First-principles data

crystal	system	functional	remark	result
wz-GaN:Zn,Sn with 25% Zn and 25% Sn as percentages of all cation sites	zero stress, one Ga24Zn12Sn12N48 special quasirandom structure (SQS), single-domain	r²SCAN+rVV10	not checked against measurements; the gap is narrow, which makes responses unsure	piezoelectric tensor element e33 1.03 C m⁻²; piezoelectric tensor element e31 -0.50 C m⁻²; piezoelectric tensor element e15 -0.36 C m⁻²; effective e31 of a clamped film -0.81 C m⁻²
polar orthorhombic (Pca21) HfO2 with La on 6.25% of the cation sites and H on 3.12% of the anion sites	zero external stress, one Hf30La2O62H2 SQS supercell, one domain, index 1 for the long axis and 3 for the polar axis, pointing along P relative to fluorite	DFT (r2SCAN)	not checked against measurements	piezoelectric tensor element e33 -1.34 C m⁻²; piezoelectric tensor element e31 -1.89 C m⁻²; piezoelectric tensor element e32 -1.45 C m⁻²; piezoelectric tensor element e15 -0.34 C m⁻²; piezoelectric tensor element e24 0.54 C m⁻²
polar Pca2₁ Hf0.5Zr0.5O2 with cation-site fractions of 9.38% Sc and 9.38% V	zero external stress, one Hf13Zr13Sc3V3O64 SQS supercell, one domain, index 1 for the long axis and 3 for the polar axis, pointing along P relative to fluorite	hybrid DFT (HSE06)	not checked against measurements; functionals disagree widely	piezoelectric tensor element e33 -0.68 C m⁻²
polar orthorhombic (Pca21) ZrO2 with Y on 6.25% of the cation sites and Cl on 3.12% of the anion sites	stress-free, one quasi-random Zr30Y2O62Cl2 cell, single domain, axis 1 the long one and 3 along the polarization as counted from fluorite	DFT-PBEsol	not checked against measurements	piezoelectric tensor element e33 -1.87 C m⁻²; piezoelectric tensor element e31 -1.61 C m⁻²; piezoelectric tensor element e32 -1.96 C m⁻²; piezoelectric tensor element e15 -0.26 C m⁻²; piezoelectric tensor element e24 0.70 C m⁻²